DFT results

[r2SCAN-D4//ωB97X-D3(BJ)] gas-phase dissociation 1,3-C4H6 → CH2CHCCH2 + H, parent molecule: 1,3-butadiene (remark: not checked against measurements): BDE(0 K) = 3.94 eV
[PBE0-D3(BJ)//ωB97X-D3(BJ)] gas-phase bond fission of ZrCl2 yielding ZrCl + Cl (remark: not checked against measurements; a ground state's spin is unsure): BDE(0 K) = 5.26 eV
[ωB97M-V//ωB97X-D3(BJ)] gas-phase dissociation Si(NMe2)3(OiPr) → Si(NMe2)3 + OiPr (remark: not checked against measurements): BDE(0 K) = 5.35 eV
[r2SCAN-D4//ωB97X-D3(BJ)] gas-phase bond fission of SiBrI3 yielding SiBrI2 + I (remark: not checked against measurements): BDE(0 K) = 2.71 eV
[r2SCAN-D4//ωB97X-D3(BJ)] gas-phase dissociation Pt(CO)2(CNMe) → Pt(CO)2 + CNMe, CNMe: methyl isocyanide (remark: not checked against measurements): BDE(0 K) = 1.41 eV
[ωB97M-V//ωB97X-D3(BJ)] the gas-phase dissociation Ta(NtBu)F2 → Ta(NtBu)F + F (remark: not checked against measurements; spin-contaminated): BDE(0 K) = 6.57 eV
[r2SCAN-D4//ωB97X-D3(BJ)] the gas-phase dissociation GeBr3I → GeBr3 + I (remark: not checked against measurements): BDE(0 K) = 2.31 eV
[ωB97M-V//ωB97X-D3(BJ)] gas-phase dissociation Rh(MeCp)(C2H4) → Rh(MeCp) + C2H4 (remark: not checked against measurements): BDE(0 K) = 1.77 eV
[CCSD(T)//ωB97X-D3(BJ)] the gas-phase dissociation ZrOCl → ZrCl + O (remark: not checked against measurements; some of this molecule's thresholds have a large triples correction; a ground state's spin is unsure): BDE(0 K) = 8.08 eV
[PBE0-D3(BJ)//ωB97X-D3(BJ)] gas-phase dissociation NiH(dmap) → NiH + dmap, dmap: 1-dimethylamino-2-propoxo (remark: not checked against measurements): BDE(0 K) = 3.54 eV
[ωB97M-V//ωB97X-D3(BJ)] the gas-phase dissociation MoMeF4 → MoF4 + CH3 (remark: not checked against measurements): BDE(0 K) = 1.82 eV
[CCSD(T)//ωB97X-D3(BJ)] unimolecular gas-phase decomposition of Ru(CO)3(N2) to Ru(CO)2(N2) + CO (remark: not checked against measurements; some of this molecule's thresholds have a large triples correction): BDE(0 K) = 1.62 eV